Simulation summary

Crystal, System, Functional, Remark, Result
vacuum-separated ZrO₂ (101) slab containing 8 cation planes and constructed from the non-centrosymmetric orthorhombic structure (space group Pca2_1), "bulk polarization along c, 1×2 supercell, F⁻ bound to the positive termination and F in place of O on the negative one, 3 of each per 74 Å² cell", one-shot HSE06 on r²SCAN+rVV10 orbitals and geometries, not checked against measurements; includes the effect of the field from its faces' net charge; the bare film is only metastable, "reaction energy per pair of surface charges added to the bare film, consuming HF and releasing H₂O (negative = favorable) -3.229 eV"
unsupported (001) nanosheet comprising 6 cationic layers of antipolar Pbca-HfO₂, "top and bottom surfaces each with 2 HF added per 52 Å², Miller indices of the 10.0 × 5.2 × 5.0 Å cell", LDA on r²SCAN+rVV10 geometries, not checked against measurements; the bare film is only metastable, total-energy change on adsorption per HF added to the pristine slab (negative if stabilizing) -2.613 eV